Lu3Si5 on F-terminated diamond(111)
functional: r²SCAN
specific interface energy γ_i: -5.59 J m-2

film of orthorhombic Ag3Sn(100) on cubic RbMnF3(111)
functional: r²SCAN+rVV10
remark: this method failed a lab check: work of separation
work per unit area to separate the interface into two free surfaces: 0.55 J m-2